Simulation summary

Task: estimate the r2SCAN+rVV10 result for Hf(NEtMe)4 adsorbed on bare α-Al2O3(0001) (coverage 0.73 per nm², intact).
Answer: min. d(Hf–O), adsorbate Hf to surface O 2.38 Å, min. d(N–Al), adsorbate N to surface Al 1.89 Å, largest Hf-N bond length change, adsorbed minus free molecule 0.322 Å, largest C-N bond length change, adsorbed minus free molecule 0.060 Å and largest C-H bond length change, adsorbed minus free molecule -0.022 Å

Task: estimate the PBE0-D3(BJ)//ωB97X-D3(BJ) result for the gas-phase ion-pair formation e⁻ + [CuH]2 → CuH⁺ + CuH⁻ + e⁻ (remark: not checked against measurements; the double hybrid and the other functionals disagree).
Answer: minimum energy thermochemically required for the reaction at 0 K 10.16 eV

Q: What does DFT-LDA give for wurtzite-structure AlN containing 4.17 at.% zinc and 4.17 at.% tin relative to total cations (stress-free, one quasi-random Al44Zn2Sn2N48 cell) (remark: the same calculation in r2SCAN+rVV10 missed its lab check)?
A: The ordinary component of the high-frequency dielectric tensor, E ⊥ c is 4.64 and the ε∞ parallel to c is 4.87.

Task: estimate the rev-vdW-DF2 result for CH3N(C)CH2CH2NC adsorbed on Al/Co-terminated CoAl(110).
Answer: minimum bond length from adsorbed-species carbon to surface cobalt 1.76 Å, minimum bond length from adsorbed-species carbon to surface aluminum 2.30 Å, longest C–N bond in the adsorbed species 1.46 Å and C–C bond distance in the adsorbate 1.54 Å